* amorphous Al2O3 with 7.2 F per nm², surface Al atom (bonded to 4 O, and to F of the adsorbate; 3.0 Å below the adsorbate-free surface's top heavy atom) beside reacted HF (split into F (on Al) and H (on O)), coverage 0.90 per nm²: HSE06 ΔSCF on r2SCAN+rVV10 geometries (remark: its lab check passed, but had no case like this; one small patch, and a learned potential made the glass; the surface is metastable, as it has a lower form; its calibration, in a metal, may not carry over; other products may be lower) EB(Al 2p3/2) (adsorbate-free surface E_vac = 0, calibrated to one experimental line) 81.89 eV